Simulation summary

When *CH2CH(CH2)NC(CH3)NC(CH2)CH2 → *CH3CNCH(CH2)CH2 + *CH2C(CH2)N on the Al-terminated (100) facet of NiAl is calculated with optB88-vdW//rev-vdW-DF2 (remark: the same calculation in rev-vdW-DF2 missed its lab check), the E_a from the adsorbed reactant is 0.91 eV.
When the splitting of surface-bound SiH3Cl into adsorbed SiH3 and one chlorine adatom on the silicon-terminated (110) face of Mo3Si precovered with 5.9 iodine atoms per square nanometer (1.35 nm² cell) is calculated with RPBE//rev-vdW-DF2 (remark: the reactant is unbound in this method, so this means little), the E_a from the adsorbed reactant is 2.30 eV.
We ran optB88-vdW//rev-vdW-DF2 on the fragmentation of Rh(100)-bound SiHOC(CF3)(CHC(CF3)(O)) into SiH and hexafluoroacetylacetonate (hfac) adsorbates (hfac: hexafluoroacetylacetonate) (remark: the same calculation in rev-vdW-DF2 missed its lab check) and found that its E_a from the adsorbed reactant is 0.28 eV.
We ran RPBE//rev-vdW-DF2 on the reaction Al(Me-amd)(CH3)* → Al(Me-amd)* + CH3* on Al-terminated Ni2Al3(10-11) (Me-amd: N,N'-dimethylacetamidinate) (remark: the saddle has no imaginary mode on a rigid slab) and found that its E_a from the adsorbed reactant is 1.72 eV.
When the surface step SiCl3OCH(CH2N(CH3)2)(CH3)* → SiCl2OCH(CH2N(CH3)2)(CH3)* + Cl* on the Ni/Si-terminated NiSi(010) surface (axes b < a < c) is calculated with RPBE//rev-vdW-DF2 (remark: the surface itself rearranges; it probably has a faster way to split; may include a sideways shift of the top layer, which this method favours; DFT didn't follow the whole path), the E_a from the adsorbed reactant is 1.04 eV.
We ran RPBE//rev-vdW-DF2 on the reaction Cu(dmap)2* → Cu(CH3N(CH3)CH2C(CH3)O)(dmap)* + H* on Al/Cu-terminated θ-CuAl2(101) (dmap: 1-dimethylamino-2-propoxide) (remark: a bond is so stretched that an adsorbate may be little more than its pieces; the barrier may be far too high, as the path may not begin at the reactant's lowest pose; it probably has a faster way to split) and found that its E_a from the adsorbed reactant is 1.54 eV.
When the formation of NH2* and H* from NH3* on the Al/Co-terminated CoAl(110) slab with I preadsorbed at an areal density of 3.3 nm⁻² (0.91 nm² cell) is calculated with r2SCAN+rVV10//rev-vdW-DF2 (remark: the same calculation in rev-vdW-DF2 missed its lab check on clean surfaces' barriers; the slab's lower magnetic state isn't used), the E_a from the adsorbed reactant is 0.88 eV, the transition-state energy relative to the separately adsorbed products is 1.55 eV and the difference in gas-referenced transition-state energy between the covered and clean surfaces (covered − clean) is -0.17 eV.
When the reaction Si2Cl6* → SiCl2SiCl3* + Cl* on Si-terminated IrSi(011) (axes b < a < c) precovered with 2.5 CH2CHCH2 per nm² (1.57 nm² cell) is calculated with r2SCAN+rVV10//rev-vdW-DF2 (remark: the same calculation in rev-vdW-DF2 missed its lab check on clean surfaces' barriers; the barrier may be too high, as the path starts above the reactants' lowest state), the E_a from the adsorbed reactant is 1.23 eV, the E_TS − E(gas-phase reactant) is 0.67 eV and the difference in gas-referenced transition-state energy between the covered and clean surfaces (covered − clean) is 0.58 eV.
When the reaction MoCp(CO)2(NO)* → Mo(CO)2(NO)* + (Cp)* on Mo(111) is calculated with RPBE//rev-vdW-DF2 (remark: an adsorbate's ring lies on the surface, and has nearly left its metal; it probably has a faster way to split), the E_a from the adsorbed reactant is 0.65 eV.
We ran r2SCAN+rVV10//rev-vdW-DF2 on the reaction Co(iPr-amd)2* → Co(CH3CH(CH3)NC(CH3)NC(CH3)CH3)(iPr-amd)* + H* on Co/Si-terminated CoSi(100) precovered with 5.1 Cl per nm² (1.56 nm² cell, iPr-amd: N,N'-diisopropylacetamidinate) (remark: the same calculation in rev-vdW-DF2 missed its lab check on clean surfaces' barriers; the energy of spin polarization is rev-vdW-DF2's; includes a transfer of charge that depends on the cell, and is probably overstated; the slab's lower magnetic state isn't used; may be off by tenths of an eV, from the treatment of spin; may be bound too weakly, as this method favours another spin) and found that its E_a from the adsorbed reactant is 0.98 eV.
We ran RPBE//rev-vdW-DF2 on the decomposition of MoN(PF3)3* to Mo(PF3)3* + N* on the Mo/N-terminated (001) surface of β-Mo2N (remark: the program warned about an electronic state; the top lies below the separated reactants or products) and found that its E_a from the adsorbed reactant is -0.08 eV.
When the reaction CHCC* → CHC* + C* on Hf/N-terminated HfN(100) is calculated with optB88-vdW//rev-vdW-DF2 (remark: the same calculation in rev-vdW-DF2 missed its lab check; the barrier may be too low, as DFT didn't follow the whole path; a much lower path may exist), the E_a from the adsorbed reactant is 2.03 eV.
We ran rev-vdW-DF2 on the reaction SiCl2OCH3* → CH3O* + SiCl2* on Si-terminated HfSi(210) (axes b < c < a) (remark: this method missed its lab check) and found that its E_a from the adsorbed reactant is 0.60 eV.
When the reaction SiH3CH3* → SiH2CH3* + H* on Si-terminated NbSi2(10-12) precovered with 7.8 CH3 per nm² (1.53 nm² cell) is calculated with optB88-vdW//rev-vdW-DF2 (remark: the same calculation in rev-vdW-DF2 missed its lab check on clean surfaces' barriers; the surface itself rearranges; the barrier may be far too high, as the path may not begin at the reactant's lowest pose; the layer rearranges into a higher form than its reference, and a lower one may exist; may include a further rebuilding of the surface), the E_a from the adsorbed reactant is 0.63 eV.
We ran rev-vdW-DF2 on the reaction Al(CH3)3* → Al(CH3)2* + CH3* on Al/Sc-terminated Al3Sc(111) precovered with 7.7 Br per nm² (1.16 nm² cell) (remark: this method missed its lab check on clean surfaces' barriers) and found that its E_a from the adsorbed reactant is 1.68 eV and its E_TS − E(gas-phase reactant) is 1.22 eV.
We ran rev-vdW-DF2 on the SiBrCl2* → SiBrCl* + Cl* elementary reaction on Si-terminated ZrSi2 ((021) facet, axes c < a < b) (remark: this method missed its lab check; the barrier may be too low, as DFT didn't follow the whole path) and found that its E_a from the adsorbed reactant is 0.22 eV.
We ran rev-vdW-DF2 on the reaction Ni(CH2CHCH2)(Cp)* → Ni(cyclo[CCHCHCHCH])(CH2CHCH2)* + H* on Ni-terminated δ-Ni2Si(100) (axes b < a < c) precovered with 5.7 CH3 per nm² (1.05 nm² cell) (remark: this method missed its lab check on clean surfaces' barriers; the layer rearranges into a higher form than its reference, and a lower one may exist; the barrier may be too low, as DFT didn't follow the whole path) and found that its E_a from the adsorbed reactant is 0.57 eV.
When CH3OH* dissociation to CH3O* + H* on CO/Ru(0001) with 5.9 CO species/nm² (1.02 nm² cell) is calculated with r2SCAN+rVV10//rev-vdW-DF2 (remark: the same calculation in rev-vdW-DF2 missed its lab check on clean surfaces' barriers), the E_a from the adsorbed reactant is 1.04 eV, the transition-state energy relative to the separately adsorbed products is 1.57 eV and the difference in gas-referenced transition-state energy between the covered and clean surfaces (covered − clean) is -0.06 eV.
We ran RPBE//rev-vdW-DF2 on cleavage of the bond between Al and N(CH3)2 in CpAl(N(CH3)2)2* yielding CpAl(N(CH3)2)* + N(CH3)2* on the Al/Ru-terminated RuAl(110) slab (remark: an adsorbate's ring lies on the surface, and has nearly left its metal) and found that its E_a from the adsorbed reactant is 1.17 eV.
We ran optB88-vdW//rev-vdW-DF2 on the reaction HCOOH* → COOH* + H* on Ir(111) precovered with 1.2 (EtCp) per nm² (1.61 nm² cell) (remark: the same calculation in rev-vdW-DF2 missed its lab check on clean surfaces' barriers) and found that its E_a from the adsorbed reactant is 0.63 eV and its transition-state energy relative to the separately adsorbed products is 1.27 eV.
We ran r2SCAN+rVV10//rev-vdW-DF2 on the decomposition of chemisorbed or physisorbed CH2CHCCH to surface-bound CH2CHCC and H on Si/Ti-terminated Ti5Si3(0001) (remark: the same calculation in rev-vdW-DF2 missed its lab check; run without spin, with rev-vdW-DF2's change with spin added; the program warned about an electronic state) and found that its E_a from the adsorbed reactant is 1.47 eV and its E_TS − E(gas-phase reactant) is -3.48 eV.
We ran optB88-vdW//rev-vdW-DF2 on the dissociation of adsorbed CH2C into adsorbed CHC and H on Mo/Si-terminated tetragonal MoSi2(110) (remark: the same calculation in rev-vdW-DF2 missed its lab check; a much lower path may exist) and found that its E_a from the adsorbed reactant is 1.71 eV.
We ran r2SCAN+rVV10//rev-vdW-DF2 on the reaction SiH3CH3* → CH3* + SiH3* on Ru/Si-terminated CsCl-type RuSi(110) precovered with 8.2 CH3 per nm² (0.97 nm² cell) (remark: the same calculation in rev-vdW-DF2 missed its lab check on clean surfaces' barriers; the surface itself rearranges; the layer rearranges into a higher form than its reference, and a lower one may exist; the saddle has no imaginary mode on a rigid slab; the saddle is mainly another motion than the bond's breaking) and found that its E_a from the adsorbed reactant is 2.22 eV and its transition-state energy relative to the separately adsorbed products is 1.10 eV.
When Ti(CH3)Cl* → Ti(CH3)* + Cl* on Al3Ti(110), Al-terminated, 5.7 Al(CH3) nm⁻² precoverage (1.4 nm² cell) is calculated with optB88-vdW//rev-vdW-DF2 (remark: the same calculation in rev-vdW-DF2 missed its lab check on clean surfaces' barriers; the layer has a lower arrangement that the search missed; the barrier may be too high, as the path starts above the reactants' lowest state; the layer rearranges into a higher form than its reference, and a lower one may exist; the search may have missed a lower arrangement of the layer), the E_a from the adsorbed reactant is 0.84 eV and the difference in gas-referenced transition-state energy between the covered and clean surfaces (covered − clean) is -0.26 eV.
When the reaction Ti(N(CH3)2)2Cl2* → Ti(N(CH3)2)Cl2* + N(CH3)2* on Al-terminated γ-TiAl(110) precovered with 7.3 Cl per nm² (1.37 nm² cell) is calculated with RPBE//rev-vdW-DF2 (remark: the surface itself rearranges; the layer rearranges into a lower form than its reference; the layer has a lower arrangement that the search missed; counts from the reactant's rearranged layer; the top may be too high, as its layer is in a higher form than the reactant's; the search may have missed a lower arrangement of the layer; may include a further rebuilding of the surface; the layer is metastable; the reactant is unbound in this method, so this means little), the E_a from the adsorbed reactant is 2.83 eV.
When the decomposition of SiH3CH3* to CH3* + SiH3* on Si-terminated NiSi2(111) with an overlayer of 15.6 Si atoms nm⁻² (1.15 nm² cell) is calculated with r2SCAN+rVV10//rev-vdW-DF2 (remark: the same calculation in rev-vdW-DF2 missed its lab check on clean surfaces' barriers), the E_a from the adsorbed reactant is 1.86 eV and the E_TS − E(gas-phase reactant) is 1.62 eV.
When the reaction CNH2* → NH2* + C* on Al-terminated D023-ZrAl3(110) is calculated with optB88-vdW//rev-vdW-DF2 (remark: the same calculation in rev-vdW-DF2 missed its lab check), the E_a from the adsorbed reactant is 0.58 eV.
We ran RPBE//rev-vdW-DF2 on the reaction SiH3SiHSiH3* → SiH3SiH* + SiH3* on Si-terminated TiSi(210) (axes b < c < a) (remark: an adsorbate has partly split) and found that its E_a from the adsorbed reactant is 0.55 eV.
We ran optB88-vdW//rev-vdW-DF2 on the reaction Ti(CH3)2Cp2* → Ti(CH3)2(Cp)* + (Cp)* on Si-terminated C54-TiSi2(111) precovered with 5.5 I per nm² (1.82 nm² cell) (remark: the same calculation in rev-vdW-DF2 missed its lab check on clean surfaces' barriers; the surface itself rearranges; DFT didn't follow the whole path) and found that its E_a from the adsorbed reactant is 1.42 eV.
We ran r2SCAN+rVV10//rev-vdW-DF2 on the dissociation of adsorbed Ta(CH3OH)(CH3O)3(NH2) to adsorbed Ta(CH3O)3(NH2) and CH3OH on N-terminated ε-TaN(10-11) (remark: the same calculation in rev-vdW-DF2 missed its lab check) and found that its E_a from the adsorbed reactant is 0.45 eV.